[optB88-vdW//r²SCAN+rVV10] methylated amorphous SiO2 (a model of SiOCH), with 2.8 Si-CH3 and 1.4 OH per nm², carrying the product of O-H* + Mo(NMe2)4 → O-Mo(NMe2)3* + HNMe2, reaction Mo(NMe2)3* + H2 → MoH(NMe2)2* + HNMe2, 1.45 nm² cell (remark: not checked against measurements; one patch of a glass that a learned potential made; the reference surface isn't in its lowest form; the reference surface relaxed to a lower form; the slab may have a lower form): transition-state energy relative to the separated reactants = 1.02 eV
[optB88-vdW//r²SCAN+rVV10] amorphous HfO2 with 6.7 OH/nm², reaction [C6H5O3P]H* + HfCl4 → [C6H5O3P]HfCl3* + HCl at a full inhibitor layer of phenylphosphonic acid (bound by PhPO3H2 + OH* → PC6H5O3* + H* + H2O; 3.3 per nm²), less one molecule per cell,, 1.19 nm² cell (remark: not checked against measurements; one patch of a glass that a learned potential made): transition-state energy relative to the separated reactants = -0.89 eV, transition-state energy relative to the adsorbed state = 0.75 eV, reaction energy from the separated reactants to the adsorbed products = -1.15 eV, overall reaction energy, separated reactants to separated products = -0.80 eV